Calculated properties

## cubic BN (F-43m) doped with Ge on 1.56% of the N sites (1.3×10²¹ cm⁻³), periodic impurity array (q = 0), undoped r2SCAN latt. params., site sym. 3m, w/o SOC
LAK on r2SCAN geometries results
remark: not checked against measurements; another form is close in energy, and other methods may prefer it
computed mean position of the majority-spin Ge p level in the band gap with respect to the valence band top: 1.67 eV
computed bottom of the majority-spin Ge p level in the gap above the valence band edge: 1.32 eV
computed upper edge of the majority-spin Ge p in-gap level relative to the VBM: 1.99 eV
occupation of the majority-spin Ge-p level between the VBM and CBM: 100 %
fraction of the majority-spin Ge p in-gap state localized on Ge: 33 %